Calculated properties

r²SCAN+rVV10 run on Al_6 on α-cristobalite SiO2(101) with 4.9 F/nm² (remark: this method missed its lab check; reactions weren't searched for, so a lower one may exist) finished: energy of the surface-bond-breaking configuration relative to the lowest-energy intact configuration = -1.19 eV